Computed values

- AuSn (Pnma, orthorhombic): HISS (remark: without LO-TO splitting) highest zone-center phonon 142 cm⁻¹